Calculated properties

## lithium and titanium co-doped zinc blende GaN, 8.33 at.% Li and 16.7 at.% Ti on the cation sublattice, zero stress, one Ga36Ti8Li4N48 special quasirandom structure (SQS)
r2SCAN+rVV10 results
average Bader charge per Ga atom: 1.64 e
average Bader charge per Li atom: 0.87 e
average Bader charge per Ti atom: 2.02 e
average Bader charge per N atom: -1.64 e

## layered hexagonal phase of GaN containing lithium at 4.17% and titanium at 8.33% of the cation sites, constrained to stay flat, zero stress, one Ga42Ti4Li2N48 special quasirandom structure (SQS)
r2SCAN+rVV10 results
average Bader charge per Ga atom: 1.70 e
average Bader charge per Ti atom: 2.06 e
average Bader charge per Li atom: 0.88 e
average Bader charge per N atom: -1.70 e